Computed values

- monoclinic ZrO₂ (space group P2₁/c), point defect Ca_Zr, charge -1, spin 1/2, about C1 symmetry, nucleus: Zr with 7 O at 2.04 to 2.24 Å, 2.12 Å from the atom with the most spin: r²SCAN on HSE06 geometries (remark: this charge is never the stable one) quadrupole coupling eQVzz/h of ⁹¹Zr -10.7 MHz, net spin on the atom (in its Voronoi cell) -0.017 electrons